According to HSE12, MgSc$_{3}$O [No. 221] has an average DOS within approximately ±0.2 eV of the Fermi level of 0.396 states/eV per atom, a G$_{VRH}$ of 72.93 GPa, a Hill-averaged Young's modulus of 173.4 GPa, a C$_{11}$ of 166.8 GPa, a C$_{12}$ of 55.88 GPa and a C$_{44}$ of 87.59 GPa. At the hybrid DFT (HSE06) level, Mg$_{2}$CdZnO$_{4}$ [No. 8] shows a calculated energy band gap of 3.0 eV.